Simulation summary

DFT-PBEsol gives the Mn-Ru compound MnRu (space group #221) (using the MnFe cell parameters) a mean distance to the nearest neighbour of 2.401 Å and a mean distance from the Ru site to its 8 nearest neighbours of 2.401 Å.

DFT-PBEsol gives the Fe-Co-Ga compound FeCo₄Ga₃ (space group #166) ((0001) biaxial strain, ε∥ = -3%, ε⊥ = 0) a mean distance to the nearest neighbour of 2.378 Å, a shortest distance from Fe to its first shell of neighbours of 2.375 Å and a longest distance from Fe to its first shell of neighbours of 2.450 Å.

DFT-PBEsol predicts that beryllium tin zinc telluride (BeSn₂ZnTe₄) (space group #12) ((001) biaxial strain, ε∥ = -3%, ε⊥ = 0) has a mean distance to the nearest neighbour of 2.769 Å, a shortest distance from Be to its first shell of neighbours of 2.662 Å and a longest distance from Be to its first shell of neighbours of 2.674 Å.

DFT-HSE06 gives barium tungsten oxide (Ba₂WO₅) (space group #62) (+1.5% [001]/[100] shear strain) a mean distance to the nearest neighbour of 2.087 Å, a shortest distance from Ba to its first shell of neighbours of 2.589 Å and a longest distance from Ba to its first shell of neighbours of 3.004 Å.

DFT-r2SCAN predicts that Ti2Ir3CuSi4 (space group P-4m2) (on the lattice of Zr2Ir3CuSi4) has a mean distance to the nearest neighbour of 2.457 Å and a mean distance from the Ti site to its 16 nearest neighbours of 3.106 Å.

DFT-r2SCAN gives the Mo-Fe-Ir compound MoFeIr₂ (space group #47) (using the CrFeIr₂ cell parameters) a mean distance to the nearest neighbour of 2.620 Å and a mean distance from the Mo site to its 12 nearest neighbours of 2.691 Å.

DFT-PBEsol predicts that Cu2InBi2 (space group P21/m) (on the lattice of Au2InBi2) has a mean distance to the nearest neighbour of 2.747 Å and a mean distance from the Cu site to its first shell of neighbours of 2.917 Å.

DFT-r2SCAN gives the V-Au compound VAu₄ (space group #12) (+3.6% [010]/[100] shear strain) a mean distance to the nearest neighbour of 2.797 Å, a shortest distance from Au to its first shell of neighbours of 2.797 Å and a longest distance from Au to its first shell of neighbours of 3.021 Å.